Calculated properties

At the DFT-r2SCAN level, W substituted on the Al site at the Al3Sc (L1₂) Σ11 (113)[1-10] symmetric tilt boundary (1.81 solute atoms/nm²) shows a minimum W-Al internuclear distance of 2.83 angstrom, a minimum W-Sc internuclear distance of 2.89 angstrom, a net atomic charge of the W solute from Bader analysis of -1.78 e and an extra boundary-normal displacement of the grains compared with the clean boundary (positive = expansion) of 0.01 angstrom.